DFT results

formula	space group	method	remark	mixing enthalpy with respect to R32 BaSb2B2O7 and R32 BaBi2B2O7 [meV per atom]
BaBiSbB2O7	R3, rhombohedral	r²SCAN	doubtful: the cell and its end members may not have kept one structure	0.939